First-principles data

compound & space group & system & method & remark & result \\
\hline
CuAu-I ordered InGaAs2 & P-4m2 & Sn on In's site next to a vacancy of Ga, In and Ga in alternate (001) planes (the real alloy is mostly random), charge -2 & r²SCAN & such values missed their lab check; one k-point can split like atoms by about 0.3 eV & ΔE$_B$(As 3d) w.r.t. perfect bulk (initial-state approx., 1 atom, 1.3 Å from defect center) -0.56 eV; ΔE$_B$(As 3d) w.r.t. perfect bulk (initial-state approx., 1 atom, 3.0 Å from defect center) -0.96 eV; ΔE$_B$(As 3d) w.r.t. perfect bulk (initial-state approx., 1 atom, 3.1 Å from defect center) -0.93 eV; ΔE$_B$(As 3d) w.r.t. perfect bulk (initial-state approx., 1 atom, 3.3 Å from defect center) -0.10 eV; ΔE$_B$(As 3d) w.r.t. perfect bulk (initial-state approx., 1 atom, 3.4 Å from defect center) -0.07 eV; ΔE$_B$(As 3d) w.r.t. perfect bulk (initial-state approx., 1 atom, 4.0 Å from defect center) -0.98 eV \\
zinc-blende aluminum arsenide & No. 216 & O$_{\mathrm{As}}$–V$_{\mathrm{Al}}$, net charge -2 e & r²SCAN & such values missed their lab check; one k-point can split like atoms by about 0.3 eV & mean initial-state As 3d binding energy shift of 3 atoms at 3.1 Å from the defect centre, relative to the pristine crystal -1.44 eV; mean initial-state As 3d binding energy shift of 4 atoms at 3.9 Å from the defect centre, relative to the pristine crystal -0.43 eV; mean initial-state As 3d binding energy shift of 3 atoms at 4.8 Å from the defect centre, relative to the pristine crystal -0.38 eV \\
zinc-blende GaAs & F-43m & Ga on As's site next to O on As's site, charge -1 & r²SCAN & such values missed their lab check; one k-point can split like atoms by about 0.3 eV & mean initial-state As 3d binding energy shift of 2 atoms at 4.3 Å from the defect centre, relative to the pristine crystal -0.09 eV; mean initial-state As 3d binding energy shift of 2 atoms at 5.0 Å from the defect centre, relative to the pristine crystal -0.13 eV; mean initial-state As 3d binding energy shift of 2 atoms at 5.1 Å from the defect centre, relative to the pristine crystal -0.04 eV; ΔE$_B$(As 3d) w.r.t. perfect bulk (initial-state approx., 1 atom, 5.3 Å from defect center) -0.36 eV; ΔE$_B$(As 3d) w.r.t. perfect bulk (initial-state approx., 1 atom, 5.8 Å from defect center) -0.10 eV \\
cubic boron arsenide & No. 216 & As$_{\mathrm{B}}$–H$_{\mathrm{i}}$, net charge -1 e & r²SCAN & such values missed their lab check; one k-point can split like atoms by about 0.3 eV & mean initial-state As 3d binding energy shift of 2 atoms at 4.6 Å from the defect centre, relative to the pristine crystal -0.34 eV \\